First-principles data

PBEsol+DMFT run on Ni5AuSe8 (No. 216) finished: largest lasting moment of a d shell in the paramagnet = 0.152 μB, largest instantaneous moment of a d shell = 1.097 μB
GGA-PBEsol run on ordered Ga0.5Al0.5BN2 (No. 156) finished: calculated widest gap near the Fermi level = 2.840 eV, calculated gap between filled and empty levels = 2.840 eV